DFT results

With RPBE//rev-vdW-DF2, we obtain for CN(ads) on NiSi(111), mixed Ni–Si termination (periodic surface cell of 1.16 square nanometres) (remark: not checked against measurements) an integral formation energy per adsorbate at 0.9 nm⁻² coverage, vs. CH4(g), NH3(g) and H2(g) of 2.80 eV, an integral formation energy per adsorbate at 3.5 nm⁻² coverage, vs. CH4(g), NH3(g) and H2(g) of 2.72 eV, an integral formation energy per adsorbate at 5.2 nm⁻² coverage, vs. CH4(g), NH3(g) and H2(g) of 2.81 eV, an integral formation energy per adsorbate at 6.0 nm⁻² coverage, vs. CH4(g), NH3(g) and H2(g) of 2.92 eV and an integral formation energy per adsorbate at 6.9 nm⁻² coverage, vs. CH4(g), NH3(g) and H2(g) of 3.01 eV.

With optB88-vdW//rev-vdW-DF2, we obtain for an adlayer of atomic Mo on Si-terminated hexagonal MoSi2(10-11) (1.07 nm² cell) (remark: not checked against measurements) a mean energy of formation per adsorbate from Mo(s) at 0.9 per nm² of 1.04 eV.

Calculations on Si adatom overlayer on Co(0001) (periodic surface cell of 0.85 square nanometres) with rev-vdW-DF2 (remark: not checked against measurements) yield an average formation energy per adsorbate at a coverage of 1.2 nm⁻², relative to gas-phase SiH4 and H2 of -0.60 eV, an average formation energy per adsorbate at a coverage of 11.8 nm⁻², relative to gas-phase SiH4 and H2 of -0.93 eV, an average formation energy per adsorbate at a coverage of 14.1 nm⁻², relative to gas-phase SiH4 and H2 of -0.84 eV and an average formation energy per adsorbate at a coverage of 18.8 nm⁻², relative to gas-phase SiH4 and H2 of -0.51 eV.

With RPBE//rev-vdW-DF2, we obtain for NH(ads) on NiAl(110), mixed Al–Ni termination (periodic surface cell of 0.94 square nanometres) (remark: not checked against measurements; the surface itself rearranges; at best metastable in rev-vdW-DF2) an average formation energy per adsorbate at a coverage of 13.8 nm⁻², relative to gas-phase NH3 and H2 of 0.67 eV.

With RPBE//rev-vdW-DF2, we obtain for an adlayer of Cp on Si-terminated TiSi(210) (axes b < c < a) (periodic surface cell of 0.97 square nanometres) (remark: not checked against measurements; a forced packing, past saturation) an average formation energy per adsorbate at a coverage of 5.1 nm⁻², relative to gas-phase CH4 and H2 of 7.75 eV.

With rev-vdW-DF2, we obtain for an adlayer of Me-amd on Co/Si-terminated CoSi(100) (1.17 nm² cell, Me-amd: N,N'-dimethylacetamidinate) (remark: not checked against measurements; at best metastable in rev-vdW-DF2; a forced packing, past saturation) an integral formation energy per adsorbate at 5.1 nm⁻² coverage, vs. CH4(g), NH3(g) and H2(g) of 4.60 eV.

Calculations on NH(ads) on CoSi2(110), mixed Co–Si termination (periodic surface cell of 1.21 square nanometres) with optB88-vdW//rev-vdW-DF2 (remark: not checked against measurements) yield an average formation energy per adsorbate at a coverage of 0.8 nm⁻², relative to gas-phase NH3 and H2 of -0.75 eV, an average formation energy per adsorbate at a coverage of 2.5 nm⁻², relative to gas-phase NH3 and H2 of -0.78 eV and an average formation energy per adsorbate at a coverage of 4.9 nm⁻², relative to gas-phase NH3 and H2 of -0.72 eV.

Calculations on an adlayer of acac on Si-terminated MnP-type RhSi(011) (axes b < a < c) (1.58 nm² cell, acac: acetylacetonate) with optB88-vdW//rev-vdW-DF2 (remark: not checked against measurements; the surface itself rearranges) yield an integral formation energy per adsorbate at 5.1 nm⁻² coverage, vs. CH4(g), H2O(g) and H2(g) of 4.27 eV.

Calculations on C/C54-TiSi2(131) (atomic adlayer, Si/Ti-terminated surface, a < b < c) (periodic surface cell of 1.11 square nanometres) with r²SCAN+rVV10//rev-vdW-DF2 (remark: not checked against measurements; the surface itself rearranges) yield an average formation energy per adsorbate at a coverage of 0.9 nm⁻², relative to gas-phase CH4 and H2 of 1.87 eV, an average formation energy per adsorbate at a coverage of 5.4 nm⁻², relative to gas-phase CH4 and H2 of 1.97 eV, an average formation energy per adsorbate at a coverage of 7.2 nm⁻², relative to gas-phase CH4 and H2 of 2.06 eV and an average formation energy per adsorbate at a coverage of 12.7 nm⁻², relative to gas-phase CH4 and H2 of 2.21 eV.

With rev-vdW-DF2, we obtain for an adlayer of atomic O on Si-terminated Mo3Si(110) (1.35 nm² cell) (remark: not checked against measurements; the surface itself rearranges; lies above a mixture of thinner and denser layers in rev-vdW-DF2) an average formation energy per adsorbed species at 17.7 per square nanometre, relative to O2 in the gas phase of -3.00 eV.

With optB88-vdW//rev-vdW-DF2, we obtain for B adatom overlayer on Pt(111) (periodic surface cell of 1.29 square nanometres) (remark: the surface itself rearranges; lies above a mixture of thinner and denser layers in rev-vdW-DF2) an average formation energy per adsorbate at a coverage of 4.7 nm⁻², relative to gas-phase BH3 and H2 of -1.59 eV.

With optB88-vdW//rev-vdW-DF2, we obtain for a SiCl adlayer on the Si-terminated PtSi(011) surface (axes b < a < c) (periodic surface cell of 1.58 square nanometres) (remark: not checked against measurements; the surface itself rearranges) an integral formation energy per adsorbate at 7.6 nm⁻² coverage, vs. SiH4(g), HCl(g) and H2(g) of -1.30 eV.

Calculations on a layer of adsorbed CN on silicon-terminated NbSi2 (10-12) (periodic surface cell of 1.53 square nanometres) with optB88-vdW//rev-vdW-DF2 (remark: not checked against measurements; lies above a mixture of thinner and denser layers in rev-vdW-DF2) yield an integral formation energy per adsorbate at 7.8 nm⁻² coverage, vs. CH4(g), NH3(g) and H2(g) of 2.28 eV.

With RPBE//rev-vdW-DF2, we obtain for an adlayer of atomic F on Rh(111) (1.01 nm² cell) (remark: at best metastable in rev-vdW-DF2; may be far too high, as forms that rebuild the surface were set aside) an average formation energy per adsorbed species at 19.9 per square nanometre, relative to F2 in the gas phase of -1.03 eV.

Calculations on CHC* on Mo(321) (periodic surface cell of 1.11 square nanometres) with rev-vdW-DF2 yield an average formation energy per adsorbate at a coverage of 9.0 nm⁻², relative to gas-phase CH4 and H2 of 1.89 eV and an average formation energy per adsorbate at a coverage of 10.8 nm⁻², relative to gas-phase CH4 and H2 of 2.29 eV.

With RPBE//rev-vdW-DF2, we obtain for an adlayer of CH3C on Ru/Si-terminated CsCl-type RuSi(110) (0.97 nm² cell) (remark: not checked against measurements) an average formation energy per adsorbate at a coverage of 9.3 nm⁻², relative to gas-phase CH4 and H2 of 3.22 eV and an average formation energy per adsorbate at a coverage of 10.3 nm⁻², relative to gas-phase CH4 and H2 of 3.39 eV.

Calculations on atomic Br overlayer on the Si-terminated (112) plane of WSi2 with tetragonal crystal structure (periodic surface cell of 1.24 square nanometres) with RPBE//rev-vdW-DF2 (remark: not checked against measurements; the surface itself rearranges; may be far too high, as forms that rebuild the surface were set aside) yield an average formation energy per adsorbed species at 10.5 per square nanometre, relative to Br2 in the gas phase of -0.67 eV.

With RPBE//rev-vdW-DF2, we obtain for an adlayer of CHC on N-terminated ε-TaN(10-11) (1.12 nm² cell) (remark: not checked against measurements; at best metastable in rev-vdW-DF2) an average formation energy per adsorbate at a coverage of 8.9 nm⁻², relative to gas-phase CH4 and H2 of 4.07 eV and an average formation energy per adsorbate at a coverage of 10.7 nm⁻², relative to gas-phase CH4 and H2 of 4.28 eV.

Calculations on Cl adatom overlayer on W(110) (periodic surface cell of 1.14 square nanometres) with optB88-vdW//rev-vdW-DF2 (remark: lies above a mixture of thinner and denser layers in rev-vdW-DF2) yield an average formation energy per adsorbed species at 11.4 per square nanometre, relative to Cl2 in the gas phase of -2.21 eV.

Calculations on N overlayer of adatoms on Si-terminated Mo5Si3(110) (periodic surface cell of 1.01 square nanometres) with rev-vdW-DF2 (remark: not checked against measurements; the surface itself rearranges) yield an average formation energy per adsorbed species at 14.9 per square nanometre, relative to N2 in the gas phase of -0.77 eV and an average formation energy per adsorbed species at 17.9 per square nanometre, relative to N2 in the gas phase of -0.66 eV.

With RPBE//rev-vdW-DF2, we obtain for an adlayer of TaCp on Al-terminated Al3Ta(110) (periodic surface cell of 1.4 square nanometres) (remark: not checked against measurements; a forced packing, past saturation) a mean energy of formation per adsorbate from Ta(s), CH4(g) and H2(g) at 5.0 per nm² of 7.66 eV.

With RPBE//rev-vdW-DF2, we obtain for SiH* on Cu(111) (periodic surface cell of 0.9 square nanometres) (remark: at best metastable in rev-vdW-DF2) an average formation energy per adsorbate at a coverage of 14.4 nm⁻², relative to gas-phase SiH4 and H2 of 0.26 eV.

With optB88-vdW//rev-vdW-DF2, we obtain for CH(ads) on CoAl(110), mixed Al–Co termination (periodic surface cell of 0.91 square nanometres) (remark: not checked against measurements) an average formation energy per adsorbate at a coverage of 1.1 nm⁻², relative to gas-phase CH4 and H2 of 0.93 eV, an average formation energy per adsorbate at a coverage of 4.4 nm⁻², relative to gas-phase CH4 and H2 of 0.95 eV and an average formation energy per adsorbate at a coverage of 9.9 nm⁻², relative to gas-phase CH4 and H2 of 1.41 eV.

With RPBE//rev-vdW-DF2, we obtain for the SiF* adlayer on Si-terminated ZrSi2(021) (cell axes c < a < b) (periodic surface cell of 0.92 square nanometres) (remark: not checked against measurements; lies above a mixture of thinner and denser layers in rev-vdW-DF2) an integral formation energy per adsorbate at 13.1 nm⁻² coverage, vs. HF(g), SiH4(g) and H2(g) of -0.54 eV.